DFT results

bare (110) face of tungsten, reaction HfCl4 → HfCl3* + Cl* at a full inhibitor layer of butanethiol (bound by BuSH → C4H9* + S* + ½ H2; 2.7 per nm²), less one molecule per cell,, 1.48 nm² cell by r2SCAN+rVV10 (remark: an unconfirmed saddle) → d(Hf–Cl) of the reacting pair at the TS 2.91 Å, d(Cl–W) of the reacting pair at the TS 2.93 Å
bare TiN(100), reaction HfCl4 → HfCl3* + Cl* at a full inhibitor layer of pyridine (bound by pyridine → C5H4N* + ½ H2; 4.5 per nm²), 1.78 nm² cell by r2SCAN+rVV10 (remark: other bonds change too; the inhibitors move aside, over an unknown barrier) → d(Hf–Cl) of the reacting pair at the TS 3.04 Å, d(Hf–N) of the reacting pair at the TS 2.27 Å, d(Cl–Ti) of the reacting pair at the TS 2.72 Å
bare (0001) face of ruthenium, reaction HfCl4 → HfCl3* + Cl* at a full inhibitor layer of bis(dimethylamino)dimethylsilane (bound by SiMe2(NMe2)2 → SiC6H17N2* + ½ H2; 1.9 per nm²), 1.57 nm² cell by r2SCAN+rVV10 (remark: an unconfirmed saddle; the inhibitors move aside, over an unknown barrier) → d(Hf–Cl) of the reacting pair at the TS 4.02 Å, d(Hf–Ru) of the reacting pair at the TS 2.53 Å, d(Cl–Ru) of the reacting pair at the TS 3.08 Å
bare (111) face of copper, reaction HfCl4 → HfCl3* + Cl* at a full inhibitor layer of trichloro(propyl)silane (bound by Si(nPr)Cl3 → SiC3H7Cl2* + Cl*; 2.0 per nm²), less one molecule per cell,, 1.48 nm² cell by r2SCAN+rVV10 → d(Hf–Cl) of the reacting pair at the TS 3.10 Å, d(Cl–Cu) of the reacting pair at the TS 2.36 Å